First-principles data

amorphous AlBZrOx (Al:B:Zr = 66:19:15)
functional: r²SCAN
remark: a learned potential made the glass
static relative permittivity εr: 9.67

amorphous Hf52Sc24Si17Al7 oxynitride with 50% N
functional: r²SCAN
remark: a learned potential made the glass
static relative permittivity εr: 20.7

amorphous SiBCN (atomic ratio Si:B:C:N = 22:36:24:18, density 2.424 g/cm³)
functional: r²SCAN
remark: a learned potential made the glass
static relative permittivity εr: 11.2

amorphous aluminum lanthanum oxide (La/(Al+La) = 0.3)
functional: r2SCAN with HSE06's shift
remark: a learned potential made the glass
index of refraction at 633 nm: 1.807

amorphous Ge–Te–S (47 at.% Ge, 17 at.% Te and 36 at.% S)
functional: r2SCAN with HSE06's shift
remark: a learned potential made the glass
index of refraction at 1550 nm: 3.479

amorphous TaBiTiNbOx (Ta:Bi:Ti:Nb = 50:30:12:8)
functional: r2SCAN with HSE06's shift
remark: a learned potential made the glass
theoretical Tauc-plot optical bandgap: 4.13 eV
index of refraction at 633 nm: 2.241

amorphous Ge–Sb–Te–Se (21 at.% Ge, 13 at.% Sb, 26 at.% Te and 40 at.% Se)
functional: r²SCAN
remark: a learned potential made the glass
static relative permittivity εr: 15.3

amorphous AlSiCaOx (Al:Si:Ca = 72:18:10)
functional: r²SCAN
remark: a learned potential made the glass
static relative permittivity εr: 8.07

amorphous lanthanum zirconium oxide (Zr/(La+Zr) = 0.08)
functional: r²SCAN
remark: a learned potential made the glass
static relative permittivity εr: 26.7

amorphous Si6Se94
functional: r2SCAN+rVV10
remark: a learned potential made the glass
mass density: 4.059 g/cc
Young's modulus E: 12.2 GPa
average CN: 2.11
avg. bond length: 2.343 angstrom
formation energy: 0.00618 eV/atom

amorphous Sb–Te–S (41 at.% Sb, 19 at.% Te and 40 at.% S)
functional: r²SCAN
remark: a learned potential made the glass
static relative permittivity εr: 33.6

amorphous titanium lead oxide (Pb/(Ti+Pb) = 0.15)
functional: r²SCAN
remark: a learned potential made the glass
static relative permittivity εr: 36.0